First-principles data

formula, system, functional, remark, acidity constant pK_a at 25 °C
aqueous-phase deprotonation step [TiO(HPO4)(H2O)4] → [Ti(HPO4)(OH)3(H2O)2]⁻ + H⁺, "ligand, in any protonation state: phosphate", ωB97M-V/SMD//B3LYP-D4 with 12 explicit outer waters plus a DLPNO-CCSD(T) correction found without them, the same calculation in ωB97M-V/SMD missed its lab check; the method's mean absolute error on like measurements is 1.9 log units, 9.6